HfO2 in P42/nmc, +4.5% biaxial strain in the (001) plane / PET-MAD-S 1.6 (machine-learned potential) / strain energy: 79.82 meV atom⁻¹ / average in-plane stress (tensile positive): 23.88 GPa
MnP-type nickel monosilicide, +2.25% shear strain between [100] and [010] / PET-OMat-S (machine-learned potential) / strain energy: 2.258 meV atom⁻¹ / shear stress τ: 2.661 GPa
orthorhombic Mn2Fe3Ni7 in Fmmm, +0.5% biaxial strain in the (001) plane / MACE-MPA-0 (machine-learned potential) / strain energy: 0.687 meV atom⁻¹ / average in-plane stress (tensile positive): 1.920 GPa
trigonal ordered Hf0.25Zr0.75Se2 in P-3m1, +0.5% biaxial strain in the (0001) plane / MACE-MPA-0+D3(BJ) (machine-learned potential) / strain energy: 0.467 meV atom⁻¹ / average in-plane stress (tensile positive): 0.605 GPa
MoSe2, sheet, +2% biaxial strain in its plane / revPBE / strain energy: 9.523 meV atom⁻¹ / avg. in-plane σ_2D (tension > 0): 2.401 N/m
rhombohedral ordered Sn0.25Si0.75 in R3m, +3% uniaxial strain along [0001], other dimensions held / PBEsol0 (remark: doubtful: it includes the strain energy of another functional's geometry) / strain energy: 10.27 meV atom⁻¹
2H-Si0.5Ge0.5, +2.4% uniaxial strain along [11-20], other dimensions held / GFN1-xTB (tight binding) / strain energy: 5.233 meV atom⁻¹ / uniaxial normal stress (compression negative): 2.949 GPa
demicheleite-(I) (bismuth sulfoiodide) in Pnma, -4.5% uniaxial strain along [100], other dimensions held / r2SCAN+rVV10 / strain energy: 8.653 meV atom⁻¹ / uniaxial normal stress (compression negative): -2.067 GPa